{"formula": "Fe4Se3S3", "sg": "R32", "xc": "PBEsol+SOC", "remark": "doubtful: the cell and its end members may not have kept one structure", "Fe2Se3–Fe2S3 mixing energy (R-3c endmembers as reference) [meV atom⁻¹]": 15.62}